Computed values

With HSE06, we obtain for the (010) FrAsH surface [C2/m] (t_film = 8.6 Å) a calculated smallest direct gap of 0.237 eV.